Calculated properties

| formula | system | method | remark | Ga 1s binding energy shift without final-state effects, relative to the Ga average in the defect-free film [eV] | initial-state gallium 1s core-electron binding energy minus that of the same atom without the defect [eV] |
|---|---|---|---|---|---|
| amorphous InGaZnO4 (a-InGaZnO4) | Ga atom (neighbours O at 1.83, 1.84 and 1.86 Å; H at 1.60 Å; nearest metal Zn at 2.87 Å; 1.6 Å from the defect) at an O vacancy holding one H (charge +1; as H on metal; the missing O was bonded to 1 In, 1 Ga and 1 Zn; nearest metals Ga at 1.7 Å, Zn at 2.1 Å, In at 2.3 Å, Zn at 2.8 Å and Zn at 3.0 Å) | DFT (r2SCAN) | not checked against measurements; a learned potential made the glass; without the cell's charged background, about 0.2 eV higher per unit of positive charge; with the core hole its sign may differ | 0.27 | 0.47 |